AlN(10-10) fully covered with Al–OH and N–H groups (one adsorbate per top-layer Al or N), band of the antisymmetric deformation of CH3 bonded to Si (6 modes per cell) at the reacting site after the step O-H* + SiMe3(NMe2) → O-SiMe3* + HNMe2, cell covering 0.9 square nanometres by r2SCAN+rVV10 (remark: not checked against measurements; the product may have lower forms) -> surface-normal component of the infrared intensity per cell 4.9 km/mol
(101)-oriented alpha-cristobalite SiO2 with 4.9 Q3 Si-OH surface sites per nm², band of the wag of CH2 bonded to two C (mixed with the C-C stretch of CH2 bonded to two C; C-C stretch of CH bonded to two C and Ir; the lower in wavenumber of 2 such; one mode per cell) at the reacting site after the step O-H* + Ir(MeCp)(chd) → O-Ir(chd)* + MeCpH (chd = 1,3-cyclohexadiene), cell covering 1.6 square nanometres by PBEsol (remark: not checked against measurements; the product may have lower forms; rough, from few k-points) -> infrared band strength per cell, summed over the two in-plane axes 1.7 km/mol
hydroxylated (0001) surface of hexagonal La2O3 with 10.0 OH groups per square nanometer, band of the O-H stretch of weakly hydrogen-bonded OH bonded to three La (the lower in wavenumber of 2 such; one mode per cell) at the reacting site before the step O-H* + MoO2Cl2 → O-MoO2Cl* + HCl, cell covering 1.2 square nanometres by rev-vdW-DF2 (remark: not checked against measurements; one of several forms of this termination) -> surface-normal component of the infrared intensity per cell 6.0 km/mol
(2×1) Si(001) with Cl termination everywhere else, band of the symmetric Si-Cl stretch of Cl bonded to Si (mixed with the Si-Si stretch of SiH bonded to two Cl and Si; one mode per cell) at the reacting site after the step SiHCl3(g) → SiHCl2* + Cl* (at the two atoms of one dimer (bare Si and bare Si)), cell covering 2.4 square nanometres by PBEsol (remark: not checked against measurements; the product may have lower forms) -> surface-normal component of the infrared intensity per cell 30 km/mol
a-Si3N4 surface model with NH2 and NH terminations (areal densities of 4.3 and 4.3 nm⁻², respectively), band of the Si-N stretch of NH2 bonded to Si (mixed with the motion of the slab's own bonds; the higher in wavenumber of 2 such; 4 modes per cell) at the reacting site before the step N-H* + SiMe3(NMe2) → N-SiMe3* + HNMe2, cell covering 1.2 square nanometres by PBEsol (remark: not checked against measurements; one small patch, and a learned potential made the glass) -> surface-normal component of the infrared intensity per cell 47 km/mol
dimerized Ge(100) slab (2×1 reconstruction, one terminal H per dimer atom), band of the skeletal bend at N bonded to two C and Ge (mixed with the skeletal bend at Ge bonded to three Ge and N; the higher in wavenumber of 2 such; one mode per cell) at the reacting site after the step Ge-H* + Hf(NEtMe)4 → Ge-NEtMe* + HfH(NEtMe)3, cell covering 1.3 square nanometres by PBEsol (remark: not checked against measurements; the product may have lower forms; rough, from few k-points) -> infrared band strength per cell, summed over the two in-plane axes 38 km/mol
bare Ru(0001), band of the Si-C stretch of CH3 bonded to Si (one mode per cell) at the reacting site before the step Cl* + SiMe3* → SiMe3Cl (earlier: SiMe3Cl dissociates at its bond to Cl), 1.0 nm² cell by PBEsol (remark: not checked against measurements) -> surface-normal component of the infrared intensity per cell 1.8 km/mol
Mo(110) (clean), band of the in-plane vibration of H bonded to three Mo (the lower in wavenumber of 2 such; one mode per cell) at the reacting site after the step aniline → NHPh* + H* (aniline dissociates at a bond to H), cell covering 1.1 square nanometres by PBEsol (remark: not checked against measurements; the product may have lower forms) -> surface-normal component of the infrared intensity per cell 1.5 km/mol
zinc-blende ZnS(110), with one H2S for each top Zn, a third of them split into SH and H, band of the wag of SH2 bonded to Zn (mixed with the rock of SH2 bonded to Zn; the higher in wavenumber of 2 such; one mode per cell) at the reacting site before the step S-H* + HfCl4 → S-HfCl3* + HCl, 1.2 nm² cell by rev-vdW-DF2 (remark: not checked against measurements) -> surface-normal component of the infrared intensity per cell 0.1 km/mol
bare Ir(111), band of the umbrella of CH3 bonded to Ir (one mode per cell) at the reacting site after the step GaMe3 → GaMe2* + Me*, 1.0 nm² cell by PBEsol (remark: not checked against measurements; the product may have lower forms) -> surface-normal component of the infrared intensity per cell 0.5 km/mol
bare Rh(111), band of the Ti-Cl stretch of Cl bonded to Ti (one mode per cell) at the reacting site after the step TiCl4 → TiCl3* + Cl*, 1.0 nm² cell by rev-vdW-DF2 (remark: not checked against measurements; the product may have lower forms) -> surface-normal component of the infrared intensity per cell 27 km/mol
OH-covered monoclinic HfO2(-111) (2.3 terminal OH nm⁻², 2.3 bridging OH nm⁻²), band of the umbrella of CH3 bonded to C (2 modes per cell) at the reacting site after the step O-H* + AlEt3 → O-AlEt2* + C2H6, cell covering 1.3 square nanometres by PBEsol (remark: not checked against measurements; the product may have lower forms) -> surface-normal component of the infrared intensity per cell 0.1 km/mol
clean α-Al2O3(0001) surface, band of the antisymmetric Si-C stretch of CH3 bonded to Si (mixed with the rock of CH3 bonded to Si; 2 modes per cell) at the reacting site after the step SiMe3(NMe2) → SiMe3* + NMe2*, cell covering 1.4 square nanometres by rev-vdW-DF2 (remark: not checked against measurements; other bonds also changed, which the equation doesn't show; the product may have lower forms) -> surface-normal component of the infrared intensity per cell 32 km/mol
(2×1)-reconstructed Si0.5Ge0.5(001) surface terminated with hydrogen except at the reaction site, band of the antisymmetric Ge-H stretch of GeH3 bonded to Si (4 modes per cell) at the reacting site after the step Ge2H6(g) → GeH3* + GeH3* (at the two atoms of one dimer (bare Si and bare Si)), cell covering 2.5 square nanometres by PBEsol (remark: not checked against measurements; the product may have lower forms) -> surface-normal component of the infrared intensity per cell 21 km/mol
clean (001) surface of Si0.75Ge0.25, 2×1-reconstructed, band of the Si-H stretch of SiH bonded to three Si (one mode per cell) at the reacting site after the step AsH3(g) → AsH2* + H* (at the two atoms of one dimer (bare Si and bare Si)), cell covering 2.4 square nanometres by rev-vdW-DF2 (remark: not checked against measurements; the product may have lower forms) -> surface-normal component of the infrared intensity per cell 12 km/mol
Ta(110) (clean), band of the bend of CH bonded to two C and Ru (the 2nd highest in wavenumber of 6 such; one mode per cell) at the reacting site after the step RuCp2 → Ru(C5H5)* + C5H5*, cell covering 1.2 square nanometres by r2SCAN+rVV10 (remark: not checked against measurements; the product may have lower forms) -> surface-normal component of the infrared intensity per cell 0.0 km/mol